Calculated properties

Compound & Symmetry & Functional & Result \\
\hline
Nd3S4 & I-43d & r²SCAN & wavelength of the reflectance dip 580 nm; reflectivity at the dip 16 % \\
Yb-Ga compound YbGa4 & No. 139 & r²SCAN & DOS at the Fermi level (SOC included) 0.41 per eV per atom \\